Calculated properties

According to HSE, the O 1s core level of tetragonal spinel Cu₂GeO₄ has a VBM-referenced binding energy (BE) of 527.48 eV. At the HSE level, the Se 3d5/2 core level of β-InSe (P6₃/mmc) shows a VBM-referenced binding energy (BE) of 53.06 eV. At the HSE level, the Ba 3d5/2 core level of BaNi₄O₈ (R3̄m) shows a VBM-referenced binding energy (BE) of 774.38 eV. According to r²SCAN, the Al 2p core level of ordered Ga₀.₅Al₀.₅P (R3m) (reference: aluminium, in space group 225) has a VBM-referenced binding energy (BE) of 72.52 eV, a core-level shift (CLS) of -0.18 eV, an initial-state component of the XPS chemical shift of -0.97 eV and a relaxation contribution to the binding energy shift of 0.79 eV. At the HSE level, the Cs 3d5/2 core level of CH₄CsN₃ (Pnma) shows a VBM-referenced binding energy (BE) of 719.58 eV. At the HSE level, the Mg 2p3/2 core level of MgHg3Te4 (P-43m) shows a VBM-referenced binding energy (BE) of 49.75 eV. At the HSE level, the U 4f7/2 core level of C₂H₃O₇PU (P2₁/c) shows a VBM-referenced binding energy (BE) of 376.83 eV. At the HSE level, the Mg 2p3/2 core level of Mg3N2 (Ia-3) shows a VBM-referenced binding energy (BE) of 47.47 eV. According to r²SCAN, the In 3d core level of CdInPS (R3m) (reference: indium, in space group 139) has a VBM-referenced binding energy (BE) of 443.71 eV, a core-level shift (CLS) of -0.19 eV, an initial-state component of the XPS chemical shift of -0.93 eV and a relaxation contribution to the binding energy shift of 0.74 eV. According to r²SCAN, the O 1s core level of distorted-rutile NbO₂ (I4₁/a) (reference: IrO2, in space group 136) has a VBM-referenced binding energy (BE) of 530.17 eV, a core-level shift (CLS) of 0.17 eV, an initial-state component of the XPS chemical shift of -0.73 eV and a relaxation contribution to the binding energy shift of 0.90 eV. According to HSE, the Ga 2p3/2 core level of chalcopyrite CuGaSe₂ has a VBM-referenced binding energy (BE) of 1114.30 eV. According to r²SCAN, the O 1s core level of HfTe₃O₈ (Ia3̄) (reference: IrO2, in space group 136) has a VBM-referenced binding energy (BE) of 528.26 eV, a core-level shift (CLS) of -1.74 eV, an initial-state component of the XPS chemical shift of -3.20 eV and a relaxation contribution to the binding energy shift of 1.46 eV. At the r²SCAN level, the Ga 2p core level of luzonite Ga3AlAs4 (P-43m) (reference: gallium, in space group 64) shows a VBM-referenced binding energy (BE) of 1116.56 eV, a core-level shift (CLS) of 0.16 eV, an initial-state component of the XPS chemical shift of -0.43 eV and a relaxation contribution to the binding energy shift of 0.59 eV. At the r²SCAN level, the O 1s core level of M-GdNbO₄ (reference: IrO2, in space group 136) shows a VBM-referenced binding energy (BE) of 527.74 eV, a core-level shift (CLS) of -2.26 eV, an initial-state component of the XPS chemical shift of -3.58 eV and a relaxation contribution to the binding energy shift of 1.32 eV. At the HSE level, the Mg 2p3/2 core level of MgO (Fm-3m) shows a VBM-referenced binding energy (BE) of 46.82 eV. According to r²SCAN, the Cr 2p core level of Ca₂CrNbO₆ (P2₁/c) (reference: chromium, in space group 229) has a VBM-referenced binding energy (BE) of 575.15 eV, a core-level shift (CLS) of 0.89 eV, an initial-state component of the XPS chemical shift of -1.21 eV and a relaxation contribution to the binding energy shift of 2.10 eV. According to HSE, the Rb 3d5/2 core level of RbMn(CN)3 (P21/c) has a VBM-referenced binding energy (BE) of 108.70 eV. According to r²SCAN, the Se 3d core level of β-GaSe (reference: 2H-NbSe2, in space group 194) has a VBM-referenced binding energy (BE) of 54.26 eV, a core-level shift (CLS) of 1.16 eV, an initial-state component of the XPS chemical shift of 0.50 eV and a relaxation contribution to the binding energy shift of 0.67 eV. At the HSE level, the Si 2p3/2 core level of SiO₂ (Cc) shows a VBM-referenced binding energy (BE) of 99.06 eV. At the HSE level, the P 2p3/2 core level of CdGeP₂ chalcopyrite shows a VBM-referenced binding energy (BE) of 128.14 eV. According to HSE, the V 2p3/2 core level of NaCaVF₆ (P4₂nm) has a VBM-referenced binding energy (BE) of 511.68 eV. According to r²SCAN, the Bi 4f core level of sillenite-type Bi₁₂GeO₂₀ (reference: bismuth, in space group 166) has a VBM-referenced binding energy (BE) of 157.06 eV, a core-level shift (CLS) of 0.06 eV, an initial-state component of the XPS chemical shift of -1.15 eV and a relaxation contribution to the binding energy shift of 1.21 eV. At the r²SCAN level, the Pb 4f core level of cubic PbZrO3 (Pm-3m) (reference: lead, in space group 225) shows a VBM-referenced binding energy (BE) of 136.98 eV, a core-level shift (CLS) of 0.08 eV, an initial-state component of the XPS chemical shift of -1.37 eV and a relaxation contribution to the binding energy shift of 1.45 eV. At the r²SCAN level, the Zn 2p core level of LiNbO3-type ZnSnO3 (R3c) (reference: zinc, in space group 194) shows a VBM-referenced binding energy (BE) of 1019.54 eV, a core-level shift (CLS) of -2.26 eV, an initial-state component of the XPS chemical shift of -4.44 eV and a relaxation contribution to the binding energy shift of 2.19 eV. According to r²SCAN, the Mg 2p core level of MgZnSe2 (P-4m2) (reference: magnesium, in space group 194) has a VBM-referenced binding energy (BE) of 49.25 eV, a core-level shift (CLS) of -0.25 eV, an initial-state component of the XPS chemical shift of -1.53 eV and a relaxation contribution to the binding energy shift of 1.28 eV. According to r²SCAN, the Ba 3d core level of BaCa2MgSi2O8 (P-3) (reference: barium, in space group 229) has a VBM-referenced binding energy (BE) of 777.77 eV, a core-level shift (CLS) of -2.73 eV, an initial-state component of the XPS chemical shift of -4.94 eV and a relaxation contribution to the binding energy shift of 2.21 eV. At the r²SCAN level, the O 1s core level of Zn₂SiO₅ (Imm2) (reference: IrO2, in space group 136) shows a VBM-referenced binding energy (BE) of 530.72 eV, a core-level shift (CLS) of 0.72 eV, an initial-state component of the XPS chemical shift of -1.77 eV and a relaxation contribution to the binding energy shift of 2.49 eV. At the r²SCAN level, the Ba 3d core level of Ba₂CuSi₂O₇ (P4̄2₁m) (reference: barium, in space group 229) shows a VBM-referenced binding energy (BE) of 778.62 eV, a core-level shift (CLS) of -1.88 eV, an initial-state component of the XPS chemical shift of -4.09 eV and a relaxation contribution to the binding energy shift of 2.21 eV. At the r²SCAN level, the Sb 3d core level of NaBeSb (P6₃/mmc) (reference: antimony, in space group 166) shows a VBM-referenced binding energy (BE) of 527.18 eV, a core-level shift (CLS) of -1.02 eV, an initial-state component of the XPS chemical shift of -1.72 eV and a relaxation contribution to the binding energy shift of 0.69 eV. According to HSE, the Se 3d5/2 core level of alpha-SnSe (Pnma) has a VBM-referenced binding energy (BE) of 52.80 eV. According to HSE, the O 1s core level of ordered BaHf₀.₂₅Ti₀.₇₅O₃ (I4mm) has a VBM-referenced binding energy (BE) of 526.31 eV. According to r²SCAN, the Te 3d core level of In₄Te₃ (Pnnm) (reference: NiTe2, in space group 164) has a VBM-referenced binding energy (BE) of 572.50 eV, a core-level shift (CLS) of -0.12 eV, an initial-state component of the XPS chemical shift of -0.69 eV and a relaxation contribution to the binding energy shift of 0.57 eV.